{"compound": "silver (111) surface, bare before adsorption, with 3.5 × 10¹⁴ F atoms/cm² adsorbed", "system": "0.86 nm² cell", "method": "r²SCAN+rVV10", "remark": "from a provisional projection", "mean F-Ag ICOHP (added F bonded to 3 Ag, in an fcc hollow) [eV]": -0.82, "mean F-Ag bond order ICOBI (added F bonded to 3 Ag, in an fcc hollow)": 0.11}